First-principles data

Task: estimate the transition-state theory on r2SCAN+rVV10 result for the reaction Si-N + NH3 → Si-NH2 + H-N of one molecule with one Si-N bond in amorphous SiCN:H with a hydrogen content of 39 at.% (simulation cell Si₃₆N₂₂C₂₈H₅₄) (one representative scissile bond of 1.77 Å making angles of 113° and 119° at N, first shells: 1 N and 3 C around the attacked Si, 3 Si around the leaving N) (remark: not checked against measurements; the glass is a bond-switching model; rough, as the saddle's unstable mode wasn't resolved; no tunnelling or back reaction).
Answer: log10 of the attempt frequency in s⁻¹ at 900 °C, including the zero-point energy factor 10.2